DFT results

| Crystal | Space group | Theory | Result |
|---|---|---|---|
| Mn12P7Tb2 | P-6 | DFT (r2SCAN) | M_tot (excl. 4f) 0.00 μB per formula unit |
| YRuRhSi2 | I-4m2 | DFT (r2SCAN) | ε′(633 nm) 2.8; ε_2 at 633 nm 18 |
| NdMn3V4O12 | R-3 | r²SCAN+U | site-projected moment m(Mn), neglecting 4f moments 3.65 μ_B |
| BiCa2O6Rh | P21/c | DFT (r2SCAN) | Bader volume averaged over Ca sites 11.4 Å^3; Bader volume averaged over Bi sites 13.1 Å^3; Bader volume averaged over Rh sites 11.7 Å^3; Bader volume averaged over O sites 12.9 Å^3 |